Simulation summary

With r2SCAN ΔSCF on r2SCAN+rVV10 geometries, we obtain for a surface Zn atom (bonded to 3 O, and to N of the adsorbate; 1.2 Å below the adsorbate-free surface's top heavy atom) beside the adsorbed product of the step O-Ga(NMe2)2* + H2O → O-Ga(NMe2)(OH)* + HNMe2 (earlier: Ga(NMe2)3 monomer binds at O-H and loses NMe2 as HNMe2) on hydroxylated w-ZnO(0001) with a bridging OH coverage of 5.6 nm⁻² (coverage 0.92 per nm²) (remark: its lab check passed, but had no case like this; the slab has an unscreened polarization field; the product may have lower forms) a final-state (screening) contribution to the Zn 2p3/2 binding energy shift from the substrate line of 0.01 eV.